Calculated properties

r2SCAN run on Mg2HgZnTe4 in Pmm2, +0.8% biaxial strain in the (100) plane finished: wavenumber of the lowest-lying optical phonon at the Brillouin zone centre (negative if imaginary) = 26.82 cm-1, ⟨ε∞⟩ = 7.074, directionally averaged long-wavelength refractive index = 2.660